HSE06 (relaxed in HSE06) predicts that interstitial H in amorphous In-Al-Zn oxide (In:Al:Zn = 3:1:2) (mean over samples, Fermi level at the conduction band minimum, against ½H2) (remark: a learned potential made the glass; not checked against measurements) has a formation energy at the most stable site (charge +1) of -1.10 eV and a formation energy at the most stable site (charge -1, counting only the hydride at -1) of 0.71 eV.